Computed values

alpha-quartz SiO2 (P3221, #154), O self-interstitial, charge +1, spin 1/2, about C1 symmetry, nucleus: Si with 4 O at 1.60 to 1.63 Å, 4.03 Å from the atom with the most spin / r2SCAN on HSE06 geometries (remark: the isotropic part lacks core polarization) / isotropic ²⁹Si hyperfine coupling a 0.95 MHz / axial ²⁹Si hyperfine coupling b (A∥ = a + 2b) -0.19 MHz
the gas-phase abstraction SiH(CH3)3 + OH → Si(CH3)3 + H2O / transition-state theory with Eckart tunneling on PW6B95-D3(BJ)//ωB97X-D3(BJ) (remark: overstated, as the saddle lies below the reactants) / log10 of the rate constant in cm³ molecule⁻¹ s⁻¹ (100 °C, high-pressure limit) -10.3 / log10 of the rate constant in cm³ molecule⁻¹ s⁻¹ (200 °C, high-pressure limit) -10.5 / log10 of the rate constant in cm³ molecule⁻¹ s⁻¹ (300 °C, high-pressure limit) -10.6 / log10 of the rate constant in cm³ molecule⁻¹ s⁻¹ (400 °C, high-pressure limit) -10.7
otherwise H-passivated 4H-SiC(0001), reaction CH3* → CH2* + H* (decomposition of an adsorbed fragment; the group's H moves to a surface Si atom that is two bonds from its site) at two neighbouring top atoms (Si-CH3 and bare Si), 0.98 nm² surface cell / ωB97M-V//r2SCAN+rVV10 with a CCSD(T) cluster correction (remark: r2SCAN+rVV10 missed its lab check on barriers) / activation barrier 1.52 eV / reverse barrier 0.99 eV
isolated neutral Sc–Sc atom pair, lowest state found, referenced to the free atoms / scalar-relativistic CCSD(T) (remark: not checked against measurements) / interaction energy (0.25 Å apart) 5384.7 eV / interaction energy (0.3 Å apart) 3537.5 eV / interaction energy (0.35 Å apart) 2414.4 eV / interaction energy (0.4 Å apart) 1692.0 eV / interaction energy (0.45 Å apart) 1221.3 eV / interaction energy (0.5 Å apart) 909.3 eV
the reaction AlH3* + RhCl3* → AlH3Cl* + RhCl2* on Al/Rh-terminated RhAl(110) / optB88-vdW//rev-vdW-DF2 (remark: the same calculation in rev-vdW-DF2 missed its lab check; no saddle, as the path falls straight to the products; the top lies below the separated reactants or products) / energy of the proposed path's top above the separately adsorbed reactants -0.06 eV
wurtzite GaN, N self-interstitial, charge -1, atom: Ga with 4 N at 1.82 to 1.96 Å, 2.8 Å from the defect / PBEsol ΔSCF on r2SCAN geometries (remark: such values missed their lab check, which had only other elements) / core-level Ga 2p binding-energy shift (relative to the perfect crystal) -0.88 eV
a-In–Ga–Zn–O with cation ratio In:Ga:Zn = 5:1:3, O atom (bonded to 2 In and 2 Zn; 3.75 Å from the defect) at an O vacancy (charge 0; the missing O was bonded to 2 In, 1 Ga and 1 Zn; nearest metals In at 1.6 Å, In at 2.0 Å, Zn at 2.5 Å, Ga at 2.8 Å and Zn at 3.6 Å) / LAK on r2SCAN geometries (remark: such values missed their lab check; a learned potential made the glass) / quadrupole coupling C_Q of ¹⁷O -2.12 MHz
diamond-cubic Ge (Fd-3m), interstitial C, at the measured lattice, charge 0, Cs symmetry, local vibrational mode: the highest of 3, mainly a stretch of Ge-C / DFT-PBEsol (remark: the ground state's spin is unsure) / harmonic wavenumber (64-site cell, one k-point) 728 cm-1
orthorhombic Hf0.5Zr0.5O2 between TiN(111) electrodes, Zr atom (bonded to 5 O at 2.08 to 2.72 Å and 3 Ti at 2.96 to 3.48 Å; 2.7 Å into the orthorhombic Hf0.5Zr0.5O2 from the electrode's outer plane that the polarization points towards) in a stack / PBEsol ΔSCF on r2SCAN geometries (remark: atoms' shifts narrowly missed their lab check; one small model of the interface; the stack's own moments are left out; a final state screened by an electron from the metal, up to 1 eV under the poorly screened one; the oxide's binding energies are probably too high) / difference of the Zr 3d binding energy from that of gaseous ZrF4 (the solid's counted from the Fermi level, and the gas's from the vacuum level) -9.95 eV
CH3C(O)CHCHCHCH + O → CH3C(O)CHCCHCH + OH reaction with all species adsorbed on Ir(111) / r2SCAN+rVV10//rev-vdW-DF2 (remark: not checked against measurements) / reaction energy (each species adsorbed separately) -0.13 eV
reaction Al(Me-amd)(CH3)2* → Al(CH3)2* + Me-amd* on Ru(0001), Me-amd: N,N'-dimethylacetamidinate / harmonic transition-state theory on optB88-vdW//rev-vdW-DF2 (remark: the same calculation in rev-vdW-DF2 missed its lab check on barriers) / log10 of the backward rate constant in s⁻¹ (300 °C, per site at unit coverages) 9.5 / log10 of the reaction probability per collision from the gas (300 °C) 0.0
interstitial C near the interface of SiO2 on the polar faces of 4H-SiC, 2.4 Å into the 4H-SiC from interface 2, the C face, (000-1), of 4H-SiC against SiO2, bonded to 2 C at charge +2, bonded to 2 C + 2 Si at charge -2 / DFT-HSE06 (remark: one site in one model; this method missed its lab check) / isotropic C-13 hyperfine coupling of the atom with the most spin (charge state +1) 148.0 MHz
a-MoO3 with 4.1 OH/nm² (Mo native oxide model), reaction [C2H3O2]* + Hf(NMe2)4 → NMe2* + [C2H3O2]Hf(NMe2)3* (Hf(NMe2)4 = tetrakis(dimethylamido)hafnium) at a full inhibitor layer of acetic acid (bound by AcOH + OH* → C2H3O2* + H2O; 4.1 per nm²), 1.46 nm² supercell / rev-vdW-DF2//r2SCAN+rVV10 (remark: not checked against measurements; a lower path may exist; a structure isn't fully relaxed; from a constrained structure, not a true saddle; one patch of a glass that a learned potential made; the reference layer relaxed to a lower form) / transition-state energy (relative to the separated reactants) -0.83 eV
NH3* on Rh(111) / detailed balance with unit sticking on rev-vdW-DF2 (remark: this method missed its lab check on binding energies) / log10 of the desorption rate constant in s⁻¹ (200 °C) 4.3 / log10 of the desorption rate constant in s⁻¹ (300 °C) 6.2 / log10 of the desorption rate constant in s⁻¹ (400 °C) 7.5
breakup of the free negative ion GeH3⁻ into GeH2 and H⁻ fragments / ωB97M-V//ωB97X-D3(BJ) (remark: not checked against measurements) / dissociation energy at 0 K 3.23 eV
free-standing (110) slab of tetragonal (P42/nmc) Hf0.5Zr0.5O2 with 4 cation layers, Miller indices referred to a 3.6 × 3.6 × 5.2 Å cell, alternating Hf and Zr planes, 2 H2O adsorbed per 26 Å² cell on each surface / r2SCAN on r2SCAN+rVV10 geometries (remark: the same calculation in r2SCAN+rVV10 missed its lab check; the bare film was held to its symmetry) / energy change from the bare film (per H2O taken up, negative if favorable) -1.968 eV